compound; case; method; remark; result
an O vacancy with added H near the interface of amorphous SiO2 on amorphous InGaZnO4 (model 2); 2.1 Å into the amorphous InGaZnO4 from interface 2; DFT-HSE06; "one site in one model; a lower structure may be missing; the passivant doesn't stay bonded at the defect; its depth differs with its charge; not checked against measurements"; reaction energy for defect passivation using H2 molecules as source or sink of atoms, Fermi level at the middle of the amorphous InGaZnO4 band gap (exothermic negative) -1.53 eV
an O vacancy with added 2 H near the interface of amorphous Al2O3 on amorphous In3GaZn2O8; 0.4 Å into the amorphous Al2O3 from interface 1; HISS; "one site in one model; a lower structure may be missing; the passivant doesn't stay bonded at the defect; not checked against measurements"; reaction energy for defect passivation using H2 molecules as source or sink of atoms, Fermi level at the middle of the amorphous In3GaZn2O8 band gap (exothermic negative) -3.13 eV